{"formula": "gas-phase dissociative ionization e⁻ + Nb(NtBu)F2 → NbF2⁺ + NtBu + 2 e⁻", "xc": "B2GP-PLYP-D3(BJ)//ωB97X-D3(BJ)", "remark": "not checked against measurements", "thermochemical threshold at 0 K [eV]": 13.56}
{"formula": "freestanding (-101)-oriented monoclinic Hf0.5Zr0.5O2 (P21/c) thin film with a thickness of 8 cation layers", "case": "strained -1.5% along both in-plane axes, Hf and Zr on alternating atomic planes, nothing adsorbed", "xc": "r2SCAN+rVV10", "remark": "not checked against measurements", "mean cation Bader charge QB in cation layer 1 from the surface, averaged over the upper and lower faces [e]": 2.60, "mean cation Bader charge QB in cation layer 2 from the surface, averaged over the upper and lower faces [e]": 2.66, "mean cation Bader charge QB in cation layer 3 from the surface, averaged over the upper and lower faces [e]": 2.66, "mean cation Bader charge QB in cation layer 4 from the surface, averaged over the upper and lower faces [e]": 2.66}
{"formula": "the gas-phase dissociative electron attachment e⁻ + GeMe3(dmae) → GeMe2(dmae) + CH3⁻", "case": "dmae: 2-dimethylaminoethoxo", "xc": "PBE0-D3(BJ)//ωB97X-D3(BJ)", "remark": "not checked against measurements", "thermochemical threshold at 0 K [eV]": 3.28}
{"formula": "amorphous InGaZnO4 cooled from the melt at 270 K/ps", "case": "O atom (bonded to 1 In, 1 Ga and 1 Zn; to 2 In, 1 Ga and 1 Zn without the defect; 3.99 Å from the defect) at an O vacancy holding two H (charge +2; as one H on metal and a hydroxyl; the missing O was bonded to 2 Ga and 1 Zn; nearest metals Ga at 1.8 Å, Zn at 1.9 Å, Ga at 2.4 Å, In at 2.8 Å and Zn at 3.6 Å)", "xc": "HSE06 on r2SCAN geometries", "remark": "such values missed their lab check; a learned potential made the glass; includes a lasting rearrangement of the glass", "C_Q (e²qQ/h) of ¹⁷O [MHz]": 4.22}